monoclinic Bi2S6Tl2U (C2/m, monoclinic); r²SCAN+rVV10; conduction-band effective mass 6.50 m0